We ran PBEsol on HSE06 geometries on a defect pair of oxygen-site fluorine and hafnium-site scandium in HfO$_{2}$ [Pca2$_{1}$, no. 29] (charge -1, spin 1/2, on the O site with 3 Hf at a mean 2.10 Å, about C1 symmetry, nucleus: Hf with 7 O at 2.05 to 2.23 Å, 3.41 Å from the atom with the most spin) (remark: hardly checked against measurements for such a metal; this charge is never the stable one; the electron may be partly the host's own; the orbital term is left out, and may be large; the isotropic part lacks core polarization) and found that its isotropic hyperfine coupling constant of ¹⁷⁷Hf is 32.2 MHz and its dipolar ¹⁷⁷Hf hyperfine coupling constant T (A∥ = a$_{iso}$ + 2T) is -1.07 MHz.